Calculated properties

At the r2SCAN level, a Si dangling bond (backed by three O) with added NH2 near the interface of nitrided SiO2 on Si(001) (d_int = 5.9 Å (in a-SiO2, from interface #1)) (remark: one site in one model; the site was built around H, so may be tight; a lower structure may be missing; not checked against measurements) shows a passivation reaction energy (negative if exothermic) exchanging atoms with N2 molecules and H2 molecules at a Fermi level at mid-gap of Si of -2.70 eV and a passivation reaction energy ΔE_r (products minus reactants, NH3 source, 1/2 H2 by-product, E_F at mid-gap of Si) of -1.71 eV. According to PBE0-D3(BJ)/SMD//B3LYP-D4, HF2⁻-mediated Si–O bond scission in the SiO2 model cluster Si(OH)2F-OSiH3 in water (4 additional explicit water molecules, 1 M etchant, associative mechanism) (remark: this method missed its lab check; in ωB97M-V/SMD it lies below a neighboring minimum, so is no barrier from that side) has a Gibbs free energy of the second transition state (H transfer) relative to the separated reactants at 25 °C of 30.3 kJ/mol. According to HSE06//r²SCAN+rVV10, F-covered GaAs(110) at a coverage of 3.0 F atoms/nm², starting from the clean surface (lateral cell area of 1.35 nm²) (remark: a rebuilt layer, which a real surface needn't reach; r2SCAN+rVV10 missed its lab check on level shifts) has a valence band edge of the top half of the slab, referenced to the vacuum level of -6.32 eV and a CBM of the slab's upper half vs. vacuum of -4.53 eV. According to TASK on r²SCAN+rVV10 geometries, a wurtzite Al0.67Sc0.33N(0001) film sandwiched between Ti-terminated TiN(111) electrodes under short-circuit conditions (8 cation planes thick, ordered alloy with zigzag chains of the rarer cation, rock-salt TiN strained to fit the film, abrupt single-domain model, with Hf in place of all the outermost cations at its top interface, polarized away from the top interface) (remark: not checked against measurements; the electrode is strained by up to 5.6%) has an out-of-plane electric field in the film (negative when opposite to the polarization) of 6.0 MV/cm. At the rev-vdW-DF2 level, an ordered monolayer of the alkyne C20H38 (R-C≡CH → RCC* + ½ H2, R = octadecyl) on unfunctionalized NiAl(110) (3.46 molecules/nm², 2 per cell) (remark: this kind of calculation missed its lab check) shows a height of the monolayer's topmost atom above that of the uncoated surface, excluding hydrogen atoms of 15.6 Å. According to ωB97X-D3(BJ), the gas-phase ligand exchange Hf(N(CH3)2)3Cp + BH3 → HfH(N(CH3)2)2Cp + BH2N(CH3)2 has a ΔS_rxn at 298 K and 1 bar of 11.7 J/(mol K) and a change in zero-point energy on reaction of 10.2 kJ/mol. At the rev-vdW-DF2 level, the band of the rock of CH3 bonded to Ru and Si (mixed with the rock of CH3 bonded to Si; the 3rd highest in wavenumber of 3 such; 3 modes per cell) at the reacting site after the step SiHMe3 → SiMe3* + H* on clean Ru(0001) (lateral cell size 1.0 nm²) (remark: such values missed their lab check in r2SCAN+rVV10; the product may have lower forms) shows an intensity-weighted harmonic frequency ΣI_iω_i/ΣI_i of 696 cm^-1. According to r2SCAN, a Zn atom (neighbours O at 1.92, 2.00, 2.01 and 2.02 Å; nearest metal Zn at 2.92 Å; 3.98 Å from the defect) at an O vacancy with one H 2.9 Å away (charge 0; as H on metal; the missing O was bonded to 3 In and 1 Ga; the metals nearest to the vacant site are In at 1.8 Å, In at 2.2 Å, Ga at 2.2 Å, In at 3.4 Å and In at 3.6 Å) in amorphous InGaZnO4 (remark: a learned potential made the glass; it may ionize in a larger cell; this form is never the stable one in HSE06) has a s contribution to the local spin moment in the PAW sphere of 0.004 electrons, a p-orbital spin population in the atom's PAW sphere of 0.002 electrons and a d-projected spin population within the atomic PAW sphere of 0.001 electrons. According to r2SCAN, an O atom (bonded to 1 Ga and 3 Zn; 3.88 Å from the defect) at two interstitial H from a split H2 (charge 0; as one H on metal and a hydroxyl; the metals nearest to either H are Zn at 1.7 Å, Zn at 1.8 Å, Zn at 2.2 Å, In at 2.6 Å and In at 2.8 Å) in amorphous mixed oxide of indium, gallium and zinc in the atomic proportions 2:1:3 (remark: such values missed their lab check; a learned potential made the glass) has a NQCC C_Q for ¹⁷O of -1.51 MHz and a quadrupole asymmetry parameter η of 0.26. At the PBEsol on HSE06 geometries level, a K_Ga center in GaN (gallium nitride) (charge -1, spin 1/2, about Cs symmetry, nucleus: K with 5 N at 2.33 to 3.12 Å, part of the defect, 2.33 Å from the atom with the most spin) (remark: the isotropic part lacks core polarization) shows a Fermi contact hyperfine coupling of ³⁹K of -4.57 MHz and a b for ³⁹K (A∥ = a + 2b) of 7.51 MHz. At the PBE0-D3(BJ)//ωB97X-D3(BJ) level, the gas-phase oxidative addition of H2O to MoI4 to form MoH(OH)I4 (remark: the same calculation in ωB97M-V missed its lab check on transition metals' reaction enthalpies) shows an enthalpy of reaction at 298 K of 101.3 kJ/mol. At the rev-vdW-DF2 level, CH3 adsorption on Al-terminated θ-phase CuAl2(001) bearing 2.2 preadsorbed 1-dimethylamino-2-propoxide ligands per nm² (1.83 nm² cell, dmap: 1-dimethylamino-2-propoxide) (remark: the surface itself rearranges) shows a net adsorbate charge (Bader partitioning of the electron density) of -0.76 e, a change in work function due to adsorption of 0.10 eV and a highest harmonic vibrational frequency of the adsorbate of 3017 cm^-1.